First-principles data

Au8 Rh1 in I4/mmm was studied in GGA-PBEsol, where its near-Fermi-level density of states (DOS, window half-width ≈ 0.2 eV) equals 0.507 states/eV per atom. Within GGA-PBEsol, Al1 Ni4 U1 in F-43m (+2% biaxial strain in the (001) plane) (remark: doubtful: the average over energy may be far from the value at the Fermi level itself, and can even change the other way) is found to have a near-Fermi-level density of states (DOS, window half-width ≈ 0.2 eV) of 1.502 states/eV per atom. L12 VIr3 was studied in GGA-PBEsol, where its near-Fermi-level density of states (DOS, window half-width ≈ 0.2 eV) equals 0.567 states/eV per atom and its mean carrier speed at the Fermi energy equals 4.678 10⁵ m/s. PdNiSn2 in P4mm was studied in LDA, where its near-Fermi-level density of states (DOS, window half-width ≈ 0.2 eV) equals 0.387 states/eV per atom and its mean carrier speed at the Fermi energy equals 6.047 10⁵ m/s.